Simulation summary

PBEsol run on Ga4B4As6BiSb [Pm] finished: computed band gap = 0.00 eV
HSE06 run on RbCrSe2 [R-3m], ↑↑↓↓ finished: largest on-site spin moment = 3.102 Bohr magnetons, energy relative to the ferromagnetically initialized state = 62.13 meV per Cr atom
r2SCAN run on PdIn [Pm-3m] finished: mean atomic volume = 17.4 A^3/atom
PBEsol run on NaAuO2 [C2/m] finished: ΔEf = -0.84 eV per atom